Simulation summary

1. RhAl (Pm-3m), cleavage along the (100) plane, cleaved between atomic layers 1.49 Å apart, one surface Al-terminated and the other Rh-terminated: r²SCAN (remark: not checked against measurements; r2SCAN probably overstates the clean faces' magnetism) work of cleavage into two relaxed (1×1) surfaces 5.98 J/m^2, ideal work of separation W_sep to create two unrelaxed surfaces 6.34 J/m^2, critical cleavage stress σc for rigid separation 34.3 GPa, opening δ at σ_max 0.66 Å, rigid W_sep per broken bond 0.58 eV
2. AbC/AcB structure of antiparallel (AP) bilayer ZrSe2, in-plane lattice strained -2% along both axes, site letters run upward, cations lowercase and anions uppercase: optB86b-vdW (remark: not checked against measurements; rough, as the gap is nearly or fully closed) ΔV (top vacuum − bottom vacuum) 86.2 mV, rigid-layer shear mode frequency 13.4 1/cm, rigid-layer LBM frequency 32.2 1/cm, ΔV (electrostatic potential averaged over atomic sites, top layer − bottom layer) 71.4 mV
3. gas-phase dissociative ionization e⁻ + NsBu2 → CH3CH2CH(CH3)N + CH3CHCH2CH3⁺ + 2 e⁻, parent molecule: di-sec-butylaminyl radical: B2GP-PLYP-D3(BJ)//ωB97X-D3(BJ) (remark: not checked against measurements) thermochemical onset at 0 K 10.27 eV
4. amorphous Ga-Zn oxide (Ga:Zn = 1:1), Ga atom (bonded to 4 O; 3.75 Å from the defect) at an O vacancy holding one H (charge -1; as H on metal; the missing O was bonded to 1 Ga and 3 Zn; nearest metals Ga at 1.5 Å, Zn at 1.7 Å, Zn at 1.8 Å, Zn at 2.0 Å and Ga at 3.3 Å): LAK on r²SCAN geometries (remark: such values missed their lab check; a learned potential made the glass; metals trap two of the electrons, and in HSE06 such forms are almost never as stable as charge +1; the sign means little, as η is near 1) gallium-71 quadrupolar coupling C_Q 21.0 MHz
5. Al(CH3)2ClI* on Al-terminated θ-CuAl2(001) with 8.2 Cl* per nm² already present, surface cell area 1.46 nm²: rev-vdW-DF2 (remark: the surface itself rearranges; the layer rearranges into a higher form than its reference, and a lower one may exist) shortest Cl–Al bond length between adsorbate and surface 2.38 Å, shortest I–Al bond length between adsorbate and surface 2.74 Å, maximum Al–C bond distance in the adsorbate 1.96 Å, Al–Cl bond length in the adsorbate 2.36 Å, Al–I bond length in the adsorbate 2.77 Å
6. amorphous InGaO_x (In/Ga = 3/1), O atom (bonded to 4 In; 3.78 Å from the defect) at an O vacancy (charge +2; the missing O was bonded to 2 In and 1 Ga; nearest metals In at 2.1 Å, Ga at 2.4 Å, In at 2.8 Å, In at 3.1 Å and In at 3.5 Å): r²SCAN (remark: not checked against measurements; a learned potential made the glass; includes a lasting rearrangement of the glass; without the cell's charged background, about 0.2 eV higher per unit of positive charge; with the core hole its sign may differ) initial-state ΔBE(O 1s) vs. the O mean in the defect-free film 0.04 eV, change in the atom's initial-state O 1s binding energy on introducing the defect -0.48 eV
7. Sb substitution for Si at the (114)[1-10] symmetric tilt GB in C11b-type WSi2, on a Si site at a distance of 0.7 Å from the grain boundary plane, 1 solute atom per 0.82 nm² of boundary: r²SCAN (remark: not checked against measurements) segregation energy relative to a substitutional site in bulk WSi2 (negative = favorable segregation) -0.07 eV
8. gas-phase reaction AsH2(OiPr) → AsH + iPrOH: CCSD(T)//PBE0-D3(BJ) (remark: not checked against measurements) reaction enthalpy at 298 K 127.6 kJ mol⁻¹
9. amorphous InGaZnO4, O atom (bonded to 1 In and 3 Zn at 1.97 to 2.09 Å), defect-free, quenched sample 1: HSE06 on r²SCAN geometries (remark: such values missed their lab check; a learned potential made the glass; the sign means little, as η is near 1) C_Q(¹⁷O) -2.31 MHz
10. hydroxylated hexagonal La2O3(0001), with 10.0 OH per nm², O atom (in CH3O3S; bonded to S; accepting an H bond from O) of the adsorbed product of the step OH* + MeSO3H → O3SMe* + H2O, coverage 0.83 per nm²: r²SCAN ΔSCF on r²SCAN+rVV10 geometries (remark: not checked against measurements; one of several forms of this termination; the surface is metastable, as it has a lower form; the product may have lower forms) initial-state part of the O 1s shift (relative to O bonded to S in gaseous MeSO3H) -0.89 eV
11. atomic H adsorbed on Ir(111) precovered with 15.5 Zn per nm², 1.03 nm² cell: RPBE//rev-vdW-DF2 (remark: the same calculation in rev-vdW-DF2 missed its lab check on clean surfaces) formation energy w.r.t. H2 gas 0.54 eV, change in adsorption energy relative to the clean surface (positive = weaker binding) 0.91 eV
12. (111) SrTiO3/BaTiO3 perovskite SL, repeating sequence of 1 then 1 cation planes, unstressed cell: DFT-LDA (remark: not checked against measurements) formation energy relative to 0.5 perovskite SrTiO3 + 0.5 perovskite BaTiO3 42.2 meV per formula unit
13. calcium- and titanium-codoped wurtzite AlN, with 16.7% and 16.7% of cation sites occupied, respectively, (0001)-oriented film at +1% biaxial strain, single Al32Ca8Ti8N48 special quasirandom structure: r²SCAN (remark: not checked against measurements) a lattice parameter 3.287 Å, cell length c 5.062 Å
14. baddeleyite-type (P21/c) Hf0.5Zr0.5O2 with Sn substituting 6.25% of the cations and uncompensated vacancies on 3.12% of the O sites, zero external stress, random alloy modelled by one Hf15Zr15Sn2O62 SQS: HSE06 on r²SCAN+rVV10 geometries (remark: not checked against measurements) calculated band gap Eg (counting any defect levels) 3.84 eV
15. cyclo[CH(CH2CH3)CH2CH2CH2CH2CH2]* → cyclo[C(CH2CH3)CH2CH2CH2CH2CH2]* + H* on Mo(321): harmonic transition-state theory on optB88-vdW//rev-vdW-DF2 (remark: the same calculation in rev-vdW-DF2 missed its lab check on barriers) log10(k1/s⁻¹), forward step, T = 200 °C 4.9, log10(k1/s⁻¹), forward step, T = 300 °C 6.3, log10(k1/s⁻¹), forward step, T = 400 °C 7.2, log10(k_rev/s⁻¹) at 300 °C, per site at unit coverages 2.0, log10 of the probability of reaction per surface impingement from the gas at 300 °C -2.0
16. a-SiO2 with a surface OH coverage of 4.1 per nm², reaction [C5H15N2Si]* + Ru(tmm)(CO)3 → [C5H15N2Si]Ru(tmm)(CO)2* + CO (Ru(tmm)(CO)3 = tricarbonyl(trimethylenemethane)ruthenium) at a full inhibitor layer of tris(dimethylamino)(methyl)silane (bound by SiMe(NMe2)3 + H* → SiC5H15N2* + C2H7N; 1.4 per nm²), less one molecule per cell,, 1.45 nm² supercell: optB88-vdW//r²SCAN+rVV10 (remark: not checked against measurements; an unconfirmed saddle; one patch of a glass that a learned potential made; the slab has a lower form) apparent activation energy relative to the separated reactants 1.50 eV, Ea from the adsorbed state 2.48 eV